Simulation summary

| crystal | space group | theory | ΔEf [eV per atom] | experimental value |
|---|---|---|---|---|
| Zn2CrTa2O8 | P-1 | r²SCAN+U | -2.54 | - |
| AlGd3O12Ta4 | No. 6 | HSE06 | -2.97 | - |
| CuNbMoO6 | Cm | r2SCAN | -2.09 | - |
| La2Y | No. 193 | PBEsol | 0.03 | - |
| BiO3Rb | No. 221 | r2SCAN | -1.18 | - |
| Rb3LiF4 | R-3c | r²SCAN+rVV10 | -2.96 | - |
| alpha-O2Pt | No. 164 | rev-vdW-DF2 | -0.56 | O2Pt (phase not stated): formation enthalpy -133.3 kJ/mol |
| KTcO3 | Pm-3m | r²SCAN+rVV10 | -1.86 | - |
| Cl4CuGa | No. 112 | r²SCAN+D4 | -1.14 | - |
| Bi3LiSn | No. 160 | r2SCAN | -0.09 | - |
| Cs2PbCdBr3Cl3 | R3 | r²SCAN+rVV10 | -1.66 | - |
| Chevrel-phase Mo3S4 | - | r²SCAN+rVV10 | -0.78 | - |